* clean (100) surface of silicon with buckled dimers in a p(2×2) arrangement, one impact of a neutral 25 eV Ne atom, arriving at 90° to the surface plane, directed at a point 0.1 Å from the highest silicon atom, line of approach 0.10 Å from top Si and 1.82 Å from Si 1.4 Å down from the top, target at 0 K, as the force on the impinging particle reaches its maximum: r2SCAN molecular dynamics (remark: one trajectory, not a mean) net force on the projectile 50.6 eV/Å, distance r from the incident particle to the nearest Si atom 1.16 Å, instantaneous projectile kinetic energy 5.51 eV